First-principles data

[ωB97M-V/SMD//B3LYP-D4] second transition state in the aqueous cleavage of the Si-Br bond of Si(SiH3)3-Br (a cluster model of silicon after a halogen's etch) by water (helped by H3PO4), 3 further explicit waters, etchant at 1 mol/L, associative path; at this point: Si-Br breaks and 2 H transfers: WBI(Si–Br_leaving) = 0.17, central Si atomic charge (IAO) = 0.37 e, leaving Br atom charge (IAO) = -0.69 e
[ωB97M-V/SMD//B3LYP-D4] intermediate in the aqueous cleavage of the Si-Br bond of SiH3-Br by F⁻, 3 further explicit waters, etchant at 1 mol/L, associative path; at this point: adduct: WBI(Si–Br_leaving) = 0.34, central Si atomic charge (IAO) = 0.97 e, leaving Br atom charge (IAO) = -0.78 e, Wiberg bond index of the newly formed Si–F bond = 0.47
[ωB97M-V/SMD//B3LYP-D4] first transition state in the aqueous cleavage of the Si-Br bond of Si(SiH3)3-Br (a cluster model of silicon after a halogen's etch) by HF, 2 further explicit waters, etchant at 1 mol/L, associative path; at this point: Si-F forms and H transfer: WBI(Si–Br_leaving) = 0.66, central Si atomic charge (IAO) = 0.22 e, leaving Br atom charge (IAO) = -0.46 e, Si-F WBO (bond being formed) = 0.15